Calculated properties

formula  symmetry  system  functional  result
LiScNiSi  F-43m  -1.2% biaxial strain in the (001) plane  rev-vdW-DF2  lowest optical-branch frequency at the BZ center (negative for an imaginary mode) 213.9 cm-1
GaAl2BN4  I-42m  -  PBEsol  lowest optical-branch frequency at the BZ center (negative for an imaginary mode) 263.7 cm-1; average high-frequency dielectric constant 5.222; direction-averaged lattice contribution to the thermal conductivity at 300 K 74.38 W/m·K; phonon thermal conductivity perpendicular to the c-axis at 300 K 78.37 W/m·K; phonon thermal conductivity along the c-axis at 300 K 66.39 W/m·K; lattice thermal conductivity (κxx + κyy + κzz)/3 at 300 K with one isotope per element 77.53 W/m·K
MgCaO2  R-3m  -  LDA+U  lowest optical-branch frequency at the BZ center (negative for an imaginary mode) 220.6 cm-1; average high-frequency dielectric constant 3.633; mean long-wavelength refractive index 1.906; birefringence (ne − no) -0.004
Rh2PtCuAl4  C222  -  HSE06  lowest optical-branch frequency at the BZ center (negative for an imaginary mode) 86.96 cm-1
ScSi  Cmcm  on the lattice of YSi  r2SCAN  lowest optical-branch frequency at the BZ center (negative for an imaginary mode) 148.7 cm-1
AlTaO4  C2/m  on the lattice of GaTaO4  PBEsol  lowest optical-branch frequency at the BZ center (negative for an imaginary mode) 94.44 cm-1; average high-frequency dielectric constant 3.916; mean long-wavelength refractive index 1.979
TaNb2Au6  R-3m  at 8 GPa  PBEsol  lowest optical-branch frequency at the BZ center (negative for an imaginary mode) 54.53 cm-1
hexagonal Gd2O3  P-3m1  -  PBEsol  lowest optical-branch frequency at the BZ center (negative for an imaginary mode) 103.0 cm-1